{"compound": "reconstruction of the F-bearing fluorinated (-111) facet of m-HfO2, with 4.6 O removed per nm² and 2 F put in place of each", "system": "reaction O(surface) + F2(g) → 2 F(surface) + 1/2 O2(g), simulation cell with a 1.31 nm² cross-section parallel to the surface", "method": "HSE06//r2SCAN+rVV10", "remark": "not checked against measurements; a rebuilt layer, which a real surface needn't reach", "coverage-averaged reaction energy, 0 → this coverage [eV]": -4.41}
{"compound": "initially bare Cu(111), after adsorbing 18.2 H per nm²", "system": "reaction H(g) → H(surface), 0.66 nm² cell", "method": "RPBE//r2SCAN+rVV10", "remark": "r2SCAN+rVV10 missed its lab check", "coverage-averaged reaction energy, 0 → this coverage [eV]": -2.23}
{"compound": "Si(110), with one H on each top Si atom, after adsorbing 1.6 H per nm²", "system": "reaction H(g) → H(surface), 1.25 nm² cell", "method": "r2SCAN+rVV10", "remark": "this method missed its lab check on metals; a rebuilt layer, which a real surface needn't reach", "coverage-averaged reaction energy, 0 → this coverage [eV]": -2.13}
{"compound": "AlN(10-10), with one OH on each top Al and one H on each top N, after replacing 4.3 OH per nm² by Cl", "system": "reaction OH(surface) + 1/2 Cl2(g) → Cl(surface) + 1/2 O2(g) + 1/2 H2(g), simulation cell with a 0.93 nm² cross-section parallel to the surface", "method": "RPBE//r2SCAN+rVV10", "remark": "not checked against measurements; the starting surface has a lower form", "coverage-averaged reaction energy, 0 → this coverage [eV]": 1.42}
{"compound": "initially bare Al(111), after adsorbing 14.5 Cl per nm²", "system": "reaction HCl(g) → Cl(surface) + 1/2 H2(g), 0.83 nm² cell", "method": "r2SCAN+rVV10", "remark": "this method missed its lab check; a rebuilt layer, which a real surface needn't reach", "coverage-averaged reaction energy, 0 → this coverage [eV]": -1.36}
{"compound": "initially unpassivated iridium (111) surface with chlorine adsorbed to an areal density of 15.7 atoms/nm²", "system": "reaction 1/2 Cl2(g) → Cl(surface), simulation cell with a 0.76 nm² cross-section parallel to the surface", "method": "RPBE//r2SCAN+rVV10", "remark": "r2SCAN+rVV10 missed its lab check; a rebuilt layer, which a real surface needn't reach", "coverage-averaged reaction energy, 0 → this coverage [eV]": -0.67, "mean reaction energy between 11.8 nm⁻² and this coverage [eV]": -0.26}